Formula, Symmetry, Case, Theory, Remark, Result
added Ir atom in a-Ta2O5, -, "charge state q = +3, arithmetic mean over cells", r²SCAN, a learned potential made the glass, q_Bader(Ir) at the migration saddle 1.31 e; total magnetization at the diffusion saddle point 0.0 μ_B; minimum Ir–neighbour separation at the saddle point of the migration path 1.87 Å; strain energy of the glass at the transition state of migration 5.61 eV
nickel disilicide, Fm-3m, "vacancy-assisted Ir migration, on the Ni sublattice, in a pair with one Ni vacancy", r²SCAN, -, Bader charge on Ir at the saddle point -1.47 e; transition-state iridium magnetic moment 0 μ_B; V_rel (saddle point) 8.0 Å³; minimum Ir-Si distance at the transition state 2.34 Å; minimum Ir-Ni distance at the transition state 2.53 Å
added Ir atom in a-Na2Si2O5, -, "charge state +2, ground-state site in each structural model, averaged over models", r²SCAN, a learned potential made the glass, QTAIM charge of Ir 0.94 e; total magnetization 1 μ_B
one extra Ir atom in a BPSG network with three B and two P to every 14 Si, -, "charge state 0, ground-state site in each structural model, averaged over models", r²SCAN, the glass is a bond-switching model, QTAIM charge of Ir 0.20 e; total magnetization 1 μ_B
added Ir atom in a-GeO2, -, "charge state -1, ground-state site in each structural model, averaged over models", r²SCAN, a learned potential made the glass, QTAIM charge of Ir 0.33 e; total magnetization 0.0 μ_B
ruthenium, Fm-3m, substitutional Ir solute on the Ru site at a coherent (111) twin boundary, r²SCAN, -, "net atomic charge of Ir from Bader analysis, site nearest the fault plane -0.42 e; d_min(Ir–X) at the site nearest the fault plane, X = any neighboring atom 2.657 Å; Bader charge on Ir in the bulk-like region far from the fault -0.43 e; nearest-neighbor distance of Ir far from the fault 2.689 Å; defect relaxation volume away from the fault, in the bulk-like region 0.6 Å³"
added Ir atom in a-ZrO2, -, "charge state +2, ground-state site in each structural model, averaged over models", r²SCAN, a learned potential made the glass, QTAIM charge of Ir 0.92 e; total magnetization 1 μ_B
hafnium nitride, Fm-3m, Ir hopping between interstitial positions, r²SCAN, -, "Bader charge on Ir in the most stable configuration -1.64 e; m_Ir, lowest-energy state 0 μ_B; ground-state relaxation volume 28.5 Å³; closest Ir-N contact in the lowest-energy structure 1.97 Å; closest Ir-Hf contact in the lowest-energy structure 2.40 Å"
zirconium disilicide, Cmcm, "vacancy-assisted Ir migration, on Si's site, paired with a Si vacancy, axes c < a < b", r²SCAN, -, "Bader charge on Ir in the most stable configuration -1.34 e; m_Ir, lowest-energy state 0 μ_B; ground-state relaxation volume -3.0 Å³; closest Ir-Si contact in the lowest-energy structure 2.51 Å; closest Ir-Zr contact in the lowest-energy structure 2.82 Å"